{"formula": "K3NaP2O6F2", "sg": "P-3m1", "case": "neutral Li interstitial, 28-atom cell", "xc": "DFT-HSE06", "calculated ε(lowest unoccupied) − ε(highest occupied) [eV]": 0.000}
{"formula": "TeSe2", "sg": "C2", "case": "neutral selenium-site vacancy, 24-atom simulation cell, Te-rich chemical potentials", "xc": "rVV10", "formation enthalpy [eV]": 1.06}